Calculations on SiCl4(a) → SiCl3(a) + Cl(a) on the Si-terminated (111) face of TiSi2, Strukturbericht C54 with optB88-vdW//rev-vdW-DF2 (remark: not checked against measurements) yield a ΔE_rxn (species adsorbed separately) of -0.65 eV.